Calculations on the etch step (*O)2Si(OH)2 + H2O(g) + H2O(g) → (*O)Si(OH)3 + *OH + H2O(g) (H2O breaking the Si-O back bond, with a second H2O as the proton's relay) on OH-terminated a-SiO2, 4.1 OH/nm² (at a site where one Si atom starts bonded to O at 1.60, O at 1.63, O at 1.64, O at 1.64 Å, 1.45 nm² cell) with HSE06-D3(BJ)//r²SCAN+rVV10 (remark: not checked against measurements; a better way to the gas may need less; one patch of a glass that a learned potential made; one site of one small amorphous model; the surface is metastable, as it has a lower form) yield a desorption energy of the product molecule of 0.70 eV.

Calculations on the etch step (*Si)2(*SiH)SiF + HF(g) + H2O(g) → (*Si)(*SiH)SiF2 + *SiH + H2O(g) (HF breaking the Si-Si back bond, with H2O as the proton's relay; doped with P; P in place of a subsurface Si, two bonds from the site) on hydrogen-passivated Si(100)-2×1 surface with one hydrogen atom on each dimer atom (1.18 nm² cell) with HSE06-D3(BJ)//r²SCAN+rVV10 (remark: not checked against measurements; a better way to the gas may need less; for very heavy doping, and the dopant's effect is uncertain by about 0.1 eV) yield a desorption energy E_des of the volatile product of 0.35 eV.

Calculations on the ligand transfer Cl* + Htfac → tfac* + HCl (tfac = trifluoroacetylacetonate), which hands tfac to a top Mg atom (originally bonded to 5 Cl) on MgCl2 (10-14) (1.56 nm² cell) with rev-vdW-DF2//r²SCAN+rVV10 (remark: not checked against measurements; includes a rearrangement after desorption) yield a desorption energy of the product molecule of -0.22 eV.

Calculations on the etch step (*Si)SiH3 + *Ge-H → *Si-*Ge + SiH4(g) (SiH4 leaving, with a neighbour's H; once the site has reacted with 2 H2) on H/Si0.5Ge0.5(100)-(2×1) at a coverage of one H on each dimer atom (at the Si that starts bonded to H at 1.48, H at 1.49, H at 1.49 and Si at 2.35 Å, whose 2.35 Å bond breaks, 1.22 nm² cell) with r²SCAN+rVV10 (remark: this method missed its lab check on desorption; a better way to the gas may need less; may include the relief of strain in an etched pit; one random arrangement of the alloy) yield a desorption energy E_des of the volatile product of 0.18 eV.